Calculated properties

DFT-r2SCAN gives the Cu-Cl pair (Cu on Mo's site and Cl on Mo's site) in Mo (molybdenum) (space group Im-3m) (108-site supercell, 2.87 Å apart, on lattice sites 3.15 Å apart, sharing 4 host neighbours) a shortest Cl-Mo distance of 2.47 Å and a displacement of Cl off the lattice site of 0.49 Å. DFT-r2SCAN predicts that Cl hopping between interstitial positions in MoN (molybdenum mononitride) (space group Pnma) (at rest Cl takes a site of N and pushes that atom out, at the highest saddle for diffusion in three dimensions, Cl next to 4 Mo and 5 N, host Mo/N displaced off the lattice sites) has a shortest Cl-Mo distance of 2.20 Å, a shortest Cl-N distance of 2.28 Å, a distance of Cl from the nearest ideal Mo site (a vacated one) of 0.86 Å, a distance of Cl from the nearest vacated N site of 1.5 Å and a length of Cl's hop of 1.01 Å.